{"compound": "orthorhombic ZrTiSi3", "space_group": "No. 65", "method": "HSE06 hybrid DFT", "theoretical Eg [eV]": 0.00}
{"compound": "tetragonal Rb5AgO2Te", "space_group": "No. 123", "method": "HSE06 hybrid DFT", "unit cell dimension a [Å]": 5.672, "lattice parameter c [Å]": 9.674, "crystallographic density Dx [g cm⁻³]": 3.707, "mean nearest-neighbour distance [Å]": 2.674}
{"compound": "tetragonal ordered LaAs0.125P0.375Sb0.5", "space_group": "No. 139", "method": "MACE-MPA-0 (machine-learned potential)", "volume per atom [Å³/atom]": 31.8}
{"compound": "monoclinic ordered Ga0.25Sc0.5In0.25N", "space_group": "No. 10", "method": "B3LYP", "theoretical Eg [eV]": 3.21}